First-principles data

Calculations on the reaction Cu(acac)2* → Cu(acac)* + acac* on Al-terminated θ-CuAl2(001) precovered with 2.7 C2H5 per nm² (1.83 nm² cell, acac: acetylacetonate) with harmonic transition-state theory on rev-vdW-DF2 (remark: this method missed its lab check on clean surfaces' barriers; the saddle has no imaginary mode on a rigid slab; the surface itself rearranges; may be too fast, as any rise to the separated fragments isn't counted) yield a log10 γ (reaction probability per gas-phase collision with the surface, no blocking by the layer, 300 °C) of 0.0.
Calculations on wurtzite AlN with Zn on 8.33% of the cation sites and Ti on 8.33% of the cation sites ((0001) film at -3% biaxial strain, one quasi-random Al40Zn4Ti4N48 cell, single domain) with DFT (r2SCAN) (remark: not checked against measurements) yield a stiffness matrix element C11 of 421 GPa, a stiffness matrix element C12 of 182 GPa, a stiffness matrix element C13 of 121 GPa, a stiffness matrix element C33 of 415 GPa and a stiffness matrix element C44 of 96 GPa.
With rev-vdW-DF2, we obtain for *SiHF₃ → *SiHF₂ + *F over Ir(111) (remark: this method missed its lab check; it probably has a faster way to split) an activation barrier relative to the adsorbed reactant of 1.01 eV and an apparent activation energy relative to the gas-phase reactant of 0.79 eV.
With PBE0-D3(BJ), we obtain for the gas-phase reaction AlF3(NMe3) → AlF3 + NMe3 (remark: this method missed its lab check) a bond dissociation energy at 298 K (as an enthalpy) of 187.9 kJ mol⁻¹ and a ΔS_rxn at 298 K and 1 bar of 165 J/(mol K).